Q: What does HSE give for the (11-20) surface plane of AuNa2Rb3Sb2 (R-3m, no. 166) (11.5 Å film)?
A: The electron affinity is 2.0 eV.

Q: What does GGA-PBEsol give for a substitutional Ru impurity at the Ni site in CuAu-type PtNi (1 in 16)?
A: The substitution energy is 0.4 eV.

Q: What does r²SCAN give for VMoFe2 (P4/mmm)?
A: The theoretical band gap is 0.0 eV.

Task: estimate the optPBE-vdW result for a substitutional I impurity at the Te site in TlKTe2 (I4/mcm, no. 140) (1 in 16) (remark: doubtful: it includes the strain energy of another functional's geometry).
Answer: substitution energy -1.2 eV

Q: What does r²SCAN give for the (010) surface of HfZr2N (Immm) (10.9 Å film)?
A: The density of states within about 0.2 eV of the Fermi level is 0.672 states/eV per atom.

Q: What does BEEF-vdW give for Ga3AuTi4 (P4/mmm, no. 123)?
A: The density of states within about 0.4 eV of the Fermi level is 0.811 states/eV per atom.

Task: estimate the GGA-PBEsol result for a substitutional N impurity at the O site (6-fold site) in La2O3 (lanthanum sesquioxide) (C2/m, no. 12) (under -1% of biaxial strain in the (11-20) plane, 1 in 18).
Answer: substitution energy 5.3 eV

Q: What does HSE give for neutral antisite Ta on the Pt sublattice (next to 9 Pt and 3 Ta) in Pt7Ta (C2/m, no. 12) (32-atom cell, Ta-rich) (remark: doubtful: it includes the strain energy of another functional's geometry)?
A: The defect formation energy is -1.9 eV.

Task: estimate the rVV10 result for SnHf2S6 (P-31m, no. 162).
Answer: volume 23 Å³/atom

Task: estimate the LDA result for a substitutional Ge impurity at the O site (site 3 of 4) in mullite-type Al4Bi2O9 (1 in 18) (remark: doubtful: it includes the strain energy of another functional's geometry).
Answer: substitution energy 9.6 eV

Task: estimate the mBEEF result for a neutral Fr monovacancy (4-fold site) in IrFr4O4 (C2/m, no. 12) (36-atom cell) (remark: not the ground state).
Answer: theoretical widest gap near the Fermi level 0.583 eV and theoretical gap between filled and empty levels 0.000 eV

Q: What does r²SCAN give for the (100) surface plane of Hg5SeTe4 (I-4, no. 82) (5.1 Å film)?
A: The ionization energy is 5.4 eV.

Task: estimate the GGA-PBEsol result for InPd6La2 (P-3m1, no. 164).
Answer: shear modulus (Hill average) 32.72 GPa, Young's modulus (Hill average) 89.22 GPa, elastic constant C11 183.7 GPa, elastic constant C12 82.98 GPa, elastic constant C13 81.86 GPa and elastic constant C33 133.4 GPa

Task: estimate the HSE result for a substitutional I impurity at the Se site in BiSc4Te2Se (P2/m, no. 10) (1 in 4).
Answer: substitution energy 2.1 eV

Task: estimate the optB86b-vdW result for CdSnAt4 (P21/m).
Answer: theoretical band gap 0.9 eV

Q: What does LDA give for CdNa2SiS4 (I-42m, no. 121)?
A: The hole mass (harmonic mean over directions) is 1.053 m_e.

Q: What does r²SCAN give for CuAg (P4/mmm, no. 123)?
A: The energy of formation is 0.0 eV/atom.

Task: estimate the AM05 result for the (110) surface plane of In4Cu2Sr3 (C2/m, no. 12) (8.6 Å film) (remark: doubtful: the cells may differ in a second way, such as a distortion that only some of them made, so their differences needn't come from the stated change).
Answer: density of states within about 0.2 eV of the Fermi level 0.761 states/eV per atom

Q: What does GGA-PBEsol give for the (110) surface plane of NiY2F8 (C2/m, no. 12) (5.5 Å film)?
A: The surface energy is 1.0 J/m2.

Q: What does LDA give for VMoTiO6 (P4_2nm, no. 102)?
A: The density of states within about 0.4 eV of the Fermi level is 0.429 states/eV per atom.

Task: estimate the HSE result for the (101) surface plane of HfO2 (hafnium(IV) oxide) (P4_2/nmc, no. 137) (14.6 Å film).
Answer: ionization energy 7.7 eV

Task: estimate the MACE-MPA-0 (machine-learned potential) result for NbTaIn2O8 (P2, no. 3).
Answer: bulk modulus 160 GPa

Task: estimate the PBEsol+SOC result for Mo substituting for Se in trigonal Se (P3121) (1.85% Mo).
Answer: net spin moment of the cell 1.993 μB, largest spin moment on one atom 1.235 μB and largest orbital moment on one atom, in size 0.003 μB

Task: estimate the GGA-PBEsol result for the (100) surface plane of Pd2SrSi2 (I4/mmm, no. 139) (8.5 Å film).
Answer: theoretical band gap 0.0 eV

Task: estimate the PBEsol+D3(BJ) result for As substituting for O in HgO (P3221) (1 in 12).
Answer: theoretical gap between filled and empty levels 0.020 eV

Task: estimate the LDA result for FeNaGe2O6 (C2/c, no. 15) (remark: not the ground state).
Answer: net moment 0.5 μB/atom

Q: What does PBEsol+DMFT give for the (001) surface plane of VB3 (C2/m, no. 12) (5.5 Å film)?
A: The largest lasting moment of a d shell in the paramagnet is 0.112 μB, the largest instantaneous moment of a d shell is 1.752 μB and the mass enhancement of the quasiparticles is 1.206.

Q: What does r2SCAN+rVV10 give for the (10-11) surface of HfNiSi (R-3m) (10.5 Å film)?
A: The work function is 4.1 eV.

Q: What does r²SCAN give for a substitutional Al impurity at the Zn site (site 1 of 2) in Zn2CaTeO6 (R3, no. 146) (1 in 8)?
A: The lattice constant a is 5.301 Å, the lattice constant c is 14.56 Å, the mean distance from the doped site to its 3 nearest neighbours is 1.849 Å and the change in volume per atom is 0.042 %.

Task: estimate the r²SCAN result for the (10-10) surface plane of Cs3F2Cl (P-3m1, no. 164) (11.4 Å film).
Answer: ionization energy 5.6 eV

Q: What does N12 give for a substitutional Ti impurity at the Nb site in A15 niobium-three-tin (1 in 24) (remark: doubtful: it includes the strain energy of another functional's geometry)?
A: The substitution energy is -0.1 eV.

Q: What does mBEEF give for the (001) surface of Hf2Sn (I4/mmm) (9.6 Å film)?
A: The density of states within about 0.2 eV of the Fermi level is 1.375 states/eV per atom.